First-principles data

InAl5AsSb5 (P3m1), at 1.5 GPa by DFT (PBEsol) => volume per atom 28.2 A^3/atom
NiCu2Al4 (I4/mmm) by r2SCAN meta-GGA => bulk resistivity at room temperature 6.1 μΩ cm